DFT results

compound & symmetry & case & functional & remark & result \\
\hline
U$_{2}$SO$_{3}$Cl$_{4}$ & R3m, rhombohedral & - & rVV10 & doubtful: the cell and its end members may not have kept one structure & mixing energy relative to UO$_{2}$Cl$_{2}$ and US$_{2}$Cl$_{2}$ in the R$\bar{3}$m structure 8.678 meV per atom \\
Sn$_{3}$AlAg$_{12}$ & P4/mmm, tetragonal & Au$_\text{Ag}$ center (site 1 of 5), x_Au = 4.17% & DFT (PBEsol) & - & DOS near E$_{F}$ (about ±0.4 eV) 0.294 states/eV per atom \\
A-site-ordered perovskite Mn$_{4}$Cu$_{3}$EuO$_{12}$ & - & - & DFT (PBEsol) & not the ground state & DOS near E$_{F}$ (about ±0.4 eV) 0.578 states/eV per atom; spin polarisation of the electronic states near the Fermi level 62.21 %; max. atomic spin moment m$_{s}$ 6.256 μB \\
InZn$_{12}$ & C2/m, monoclinic & neutral Vac$_\text{Zn}$ center (site 3 of 3), In-rich limit, 26-atom supercell & r2SCAN meta-GGA & - & ΔE$_{f}$ 0.13 eV \\